DFT results

crystal; system; functional; remark; result
amorphous HfO₂ with 6.7 OH/nm²; reaction O-H* + ZrCp(NMe2)3 → O-Zr(C5H5)(NMe2)2* + HNMe2 (ZrCp(NMe2)3 = (cyclopentadienyl)tris(dimethylamido)zirconium), 1.19 nm² cell, gas at 10 Pa; transition-state theory on optB88-vdW//r2SCAN+rVV10; "r2SCAN+rVV10 missed its lab check on sticking probabilities; an upper limit; no saddle was found; one patch of a glass that a learned potential made"; log10 of the reaction probability per collision (250 °C) 0.0
the gas-phase reaction MoCl5 + cyclo[OSiH2OSiH2OSiH2OSiH2] → Mo(OSiH2OSiH2OSiH2OSiH2Cl)Cl4; "second reactant: a molecular model of a siloxane ring of four Si; surface modeled: silica"; transition-state theory with Eckart tunneling on ωB97M-V//ωB97X-D3(BJ); not checked against measurements; "log10 of the reaction probability per collision (100 °C, high-pressure limit) -13.3; log10 of the reaction probability per collision (200 °C, high-pressure limit) -12.0; log10 of the reaction probability per collision (300 °C, high-pressure limit) -11.1; log10 of the reaction probability per collision (400 °C, high-pressure limit) -10.4"
gas-phase formation of Ga(SiHCl₂)F₂ and HF from GaF₃ and SiH₂Cl₂ by silylation; -; transition-state theory with Eckart tunneling on ωB97M-V//ωB97X-D3(BJ); not checked against measurements; "log10 of the reaction probability per collision (100 °C, high-pressure limit) -23.4; log10 of the reaction probability per collision (200 °C, high-pressure limit) -19.5; log10 of the reaction probability per collision (300 °C, high-pressure limit) -16.9; log10 of the reaction probability per collision (400 °C, high-pressure limit) -15.1"
amorphous SiO₂ with 4.1 OH/nm²; "reaction O-H* + Ir(acac)3 → O-Ir(acac)2* + Hacac (Ir(acac)3 = tris(acetylacetonato)iridium) at a full inhibitor layer of (dimethylamino)trimethylsilane (bound by SiMe3(NMe2) + H* → SiC3H9* + C2H7N; 2.8 per nm²), 1.45 nm² cell, gas at 10 Pa"; transition-state theory on r2SCAN+rVV10; "not checked against measurements; from a constrained structure, not a true saddle; one patch of a glass that a learned potential made; the slab has a lower form; with estimated vibrations"; log10 of the reaction probability per collision (250 °C) -46.0
clean TiN (100) facet; "reaction [C2H5O]* + MoO2Cl2 → Cl* + [C2H5O]MoO2Cl at a full inhibitor layer of ethanol (bound by EtOH → C2H5O* + ½ H2; 6.7 per nm²), less one molecule per cell,, 1.78 nm² cell, gas at 10 Pa"; transition-state theory on r2SCAN+rVV10; "not checked against measurements; no saddle was found; the products lie above the transition state; with estimated vibrations"; log10 of the reaction probability per collision (400 °C) -0.3
the gas-phase silylation Ni(CH2CHCH2)Cp + SiH2Cl2 → Ni(SiHCl2)Cp + CH3CHCH2; -; transition-state theory with Eckart tunneling on ωB97M-V//ωB97X-D3(BJ); "not checked against measurements; part of the path wasn't followed, so the barrier may be higher"; "log10 of the reaction probability per collision (100 °C, high-pressure limit) -13.2; log10 of the reaction probability per collision (200 °C, high-pressure limit) -11.6; log10 of the reaction probability per collision (300 °C, high-pressure limit) -10.5; log10 of the reaction probability per collision (400 °C, high-pressure limit) -9.8"
Mo(110) (clean surface); "reaction MoCl5 → MoCl4* + Cl* at a full inhibitor layer of N,N-dimethylaniline (bound by PhNMe2 → C8H10N* + ½ H2; 2.0 per nm²), less one molecule per cell,, 1.54 nm² cell, gas at 10 Pa"; transition-state theory on r2SCAN+rVV10; "not checked against measurements; an upper limit; with estimated vibrations"; log10 of the reaction probability per collision (400 °C) 0.0
gas-phase reaction RuO4 + Si(CH3)(OSiH3)3 → RuO3(OSi(OSiH3)3)(CH3); "second reactant: a molecular model of a methyl; surface modeled: a low-k organosilicate"; transition-state theory with Eckart tunneling on ωB97M-V//ωB97X-D3(BJ); "not checked against measurements; spin-contaminated"; "log10 of the reaction probability per collision (100 °C, high-pressure limit) -38.8; log10 of the reaction probability per collision (200 °C, high-pressure limit) -31.7; log10 of the reaction probability per collision (300 °C, high-pressure limit) -27.1; log10 of the reaction probability per collision (400 °C, high-pressure limit) -23.8"
gas-phase reaction between WO₂Cl₂ and CH₃OH yielding the addition product WO(CH₃O)(OH)Cl₂; -; transition-state theory with Eckart tunneling on ωB97M-V//ωB97X-D3(BJ); "not checked against measurements; may be far slower at low pressure"; "log10 of the reaction probability per collision (100 °C, high-pressure limit) -10.1; log10 of the reaction probability per collision (200 °C, high-pressure limit) -9.2; log10 of the reaction probability per collision (300 °C, high-pressure limit) -8.6; log10 of the reaction probability per collision (400 °C, high-pressure limit) -8.1"
gas-phase oxidative addition of SiH₄ to [Rh(acac)(cod)] to give [RhH(SiH₃)(acac)(cod)]; acac: acetylacetonate, cod: 1,5-cyclooctadiene; transition-state theory with Eckart tunneling on ωB97M-V//ωB97X-D3(BJ); "this method missed its lab check on rates; may be far slower at low pressure"; "log10 of the reaction probability per collision (100 °C, high-pressure limit) -9.0; log10 of the reaction probability per collision (200 °C, high-pressure limit) -8.0; log10 of the reaction probability per collision (300 °C, high-pressure limit) -7.4; log10 of the reaction probability per collision (400 °C, high-pressure limit) -6.9"
bare Cu(111); "reaction HfCp(NMe2)3 → C11H22HfN3* + H* (by C-H scission; HfCp(NMe2)3 = (cyclopentadienyl)tris(dimethylamido)hafnium) at a full inhibitor layer of CF3COOH (bound by CF3COOH → C2O2F3* + ½ H2; 6.1 per nm²), less one molecule per cell,, 1.48 nm² cell, gas at 10 Pa"; transition-state theory on optB88-vdW//r2SCAN+rVV10; "not checked against measurements; an unconfirmed saddle; the inhibitors move aside, over an unknown barrier; with estimated vibrations"; log10 of the reaction probability per collision (250 °C) -2.5
AlN(0001), with NH2 on three in four of the top Al atoms and NH3 on the rest, carrying the product of N-H* + RuO4 → N-RuO3(OH)*; reaction RuO3(OH)* + H2 → (RuO3(OH)·H2)* (with its H-H bond parted), 1.00 nm² cell, gas at 10 Pa; transition-state theory on r2SCAN+rVV10; "not checked against measurements; a higher saddle may lie on the way; the polar slab has an unscreened field; the reference surface relaxed to a lower form; the surface rearranged as it relaxed"; log10 of the reaction probability per collision (250 °C) -7.3
vapor-phase oxidative addition (OA) step CuCl + CH₃CH₂I → Cu(C₂H₅)ClI; -; transition-state theory with Eckart tunneling on ωB97M-V//ωB97X-D3(BJ); "this method missed its lab check on rates; a lower saddle may exist; needs a change of spin, so may be far slower; may be far slower at low pressure; the pair may be trapped as a complex; a path in another spin may be far faster; backside and radical paths weren't searched"; "log10 of the reaction probability per collision (100 °C, triplet path, high-pressure limit) -32.1; log10 of the reaction probability per collision (200 °C, triplet path, high-pressure limit) -26.0; log10 of the reaction probability per collision (300 °C, triplet path, high-pressure limit) -22.0; log10 of the reaction probability per collision (400 °C, triplet path, high-pressure limit) -19.2"
amorphous Si₃N₄ surface with 4.3 NH₂ nm⁻² and 4.3 NH nm⁻²; "reaction N-H* + Hf(OiPr)4 → N-Hf(OiPr)3* + iPrOH (Hf(OiPr)4 = tetraisopropoxohafnium) at a full inhibitor layer of acetylacetone (enol) (bound by Hacac + NH2* → C5H7O2* + NH3; 3.4 per nm²), 1.16 nm² cell, gas at 10 Pa"; transition-state theory on HSE06-D3(BJ)//r2SCAN+rVV10; "not checked against measurements; from a constrained structure, not a true saddle; its edge-sharing tetrahedra may be unusually reactive; one patch of a glass that a learned potential made; the slab has a lower form; with estimated vibrations"; log10 of the reaction probability per collision (250 °C) -53.2
bare W(110); reaction RuO4 → RuO3* + O*, 1.13 nm² cell, gas at 10 Pa; transition-state theory on r2SCAN+rVV10; "this method missed its lab check on sticking probabilities; a higher saddle may lie on the way; a lower, reacted state exists; an upper limit; no saddle was found"; log10 of the reaction probability per collision (250 °C) 0.0
gas-phase reaction HN(CH3)2 + SiH(OSiH3)3 → H2 + Si(OSiH3)3(N(CH3)2); "second reactant: a molecular model of a hydride; surface modeled: silica"; transition-state theory with Eckart tunneling on ωB97M-V//ωB97X-D3(BJ); not checked against measurements; "log10 of the reaction probability per collision (100 °C, high-pressure limit) -21.2; log10 of the reaction probability per collision (200 °C, high-pressure limit) -18.1; log10 of the reaction probability per collision (300 °C, high-pressure limit) -16.0; log10 of the reaction probability per collision (400 °C, high-pressure limit) -14.5"